DFT results

| compound | system | theory | remark | energy of segregation from the silicon interior to the interface [eV] | electron potential energy step due to the dopant, SiO$_2$ side minus Si side [eV] |
|---|---|---|---|---|---|
| interstitial H at the SiO$_2$/Si(001) interface, rough model | 1.69×10¹⁴ cm⁻² | r²SCAN | another sort of site lies lower; an idealized interface; this method failed its lab check | -0.71 | 0.00 |